First-principles data

Pb2ZnCl6 [I4/mmm, tetragonal] / DFT (PBE) / density: 5.126 g/cm³ / mean distance to the nearest neighbour: 2.681 Å / lattice constant a: 4.828 Å / lattice constant c: 19.25 Å / mean distance from the Zn site to its 6 nearest neighbours: 2.419 Å